Simulation summary

| Compound | Symmetry | Theory | Remark | Result | measured |
|---|---|---|---|---|---|
| Co2NiSn2 | R3m | r²SCAN | without LO-TO splitting | highest-frequency Γ mode without LO–TO splitting 237 cm^-1 | - |
| hexagonal GaPtV | #194 | PET-OMat-S (machine-learned potential) | not the ground state | formation energy from the elements -0.48 eV/atom | - |
| tetragonal AgIn5Te8 | #111 | r²SCAN | without LO-TO splitting | highest-frequency Γ mode without LO–TO splitting 188 cm^-1 | - |
| KLiO | P4/nmm | r²SCAN | - | atomic volume 12.9 Å³ per atom | - |
| hexagonal AgAlC2V4 | #187 | MS2 | doubtful: it includes the strain energy of another functional's geometry | formation energy from the elements -0.36 eV/atom | - |
| orthorhombic titanium trisulphide (TiS3) | #63 | DFT-LDA | without LO-TO splitting | highest-frequency Γ mode without LO–TO splitting 523 cm^-1 | TiS3 (P21/m): highest zone-centre phonon = 559 cm⁻¹ (Ag diatomic S-S stretch, Raman) |
| tetragonal SScZr | #129 | HISS | - | atomic volume 20.0 Å³ per atom | - |
| Ga3AlSbAs3 | Amm2 | DFT-LDA | - | atomic volume 23.7 Å³ per atom | - |